Computed values

## arsenopyrite-type rhodium diphosphide
LC-ωPBE results
computed bandgap energy: 5.23 eV
measured: optical gap 1.0 eV (300 K, direct, approximate)

## intermetallic Ca₂Pt₃Cu (#166), neutral Pt on the Cu site, 24-atom supercell, elemental reference states
r2SCAN+SOC results
remark: doubtful: it includes the strain energy of another functional's geometry
E_f: -0.59 eV